DFT results

Compound  Symmetry  Case  Functional  Result  experiment
C11b Cr2Al  -  +2% uniaxial strain along [100]  r²SCAN  c-axis lattice parameter 8.579 Å; ρ 5.818 g cm⁻³; average distance from each atom to its closest neighbor 2.453 Å; minimum first-shell distance around Cr 2.369 Å; distance from chromium to the furthest atom in its first coordination sphere 2.369 Å; mean strain normal to the load axis -0.540 %  unstrained Cr2Al (tetragonal, I4/mmm): a = 3.004, c = 8.648 Å; unstrained Cr2Al (I4/mmm): density = 5.633 g/cm³ (X-ray)
BaCoSeSO8  Cm  spins up-up-down  GGA-PBEsol  largest on-site spin moment 2.582 Bohr magnetons  -